Within r²SCAN, Ca₂CuSn₂ (C2/m) is found to have a ⟨ε2^inter⟩ (800–2500 nm) of 11.

Within r²SCAN, CrNi5Sb (P4/mmm) is found to have a ratio of absorption cross-section to particle volume for a small sphere suspended in water at wavelengths of 400 to 700 nm of 13 μm²/μm³ and a ratio of absorption cross-section to particle volume for a small sphere suspended in water at wavelengths of 700 to 1350 nm of 3.1 μm²/μm³.